1. MgCdSi2Sb2P2 [C2]: PBEsol+D3(BJ) electron band mass 0.26 mₑ
2. Rb5InC2O6F2 [Pm]: PBEsol (remark: doubtful) electron band mass 1.10 mₑ